Simulation summary

Q: What does DFT-PBEsol give for TiSiO4 (space group F-43m) (remark: doubtful)?
A: The hole mass (harmonic mean over directions) is 1.630 m_e.

Q: What does DFT-PBE give for a (100)-oriented HgZn4Se4Te surface (space group Imm2) (thickness t = 4.2 Å)?
A: The surface energy is 0.18 J/m2.